{"compound": "antiparallel bilayer in AbC BaC stacking made of CdI2-type ZnBr2 lying on ZrS2", "system": "stacking written from the bottom layer up, anion sites capitalized, lattice mismatch fully accommodated by strain", "method": "DFT-LDA", "remark": "not checked against measurements", "computed band gap [eV]": 0.99}